Ir substituting for Ge in A15 Nb3Ge (space group Pm-3n) (25% Ir) was studied in LDA+SOC, where its density of states within about 0.4 eV of the Fermi level equals 0.929 states/eV per atom.